Simulation summary

tantalum niobium germanide (Ta3Nb2Ge4) (space group #14), (21-1) slab by DFT-r2SCAN (remark: perhaps lowered by a distortion) => E_surf 1.70 J m-2
trivanadium heptaoxide (V3O7) (space group #15) by r2SCAN+U => density 3.59 g/cm3, ΔE vs. competing phases -1 meV per atom; vs measured: density = 3.58 g/cm³
W3Re intermetallic (space group #223), (110) slab by DFT-r2SCAN => vacuum work function 4.67 eV
iron silicide (Fe5Si) (space group #71) by DFT-r2SCAN => volume 11.4 Å^3/atom
manganese cobalt germanide (Mn5Co6Ge) (space group #71) by DFT-r2SCAN => density 8.46 g/cm3, ΔE vs. competing phases 45 meV per atom, cohesive energy (E_coh) 4.19 eV/atom, density of states at the Fermi level 0.52 per eV per atom
scandium ruthenium silicide (Sc2RuSi2) (space group #12) by DFT-PBEsol => G 73 GPa, modulus of elasticity 184 GPa
Be2Sn2AsP3 (space group #5) by a fit to the RPA's screening (on r2SCAN's bands) => inverse screening length 1.24 Å⁻¹
silver indium iodide (Ag3InI6) (space group #5), (10-1) slab by r2SCAN+rVV10 => E_surf 0.20 J m-2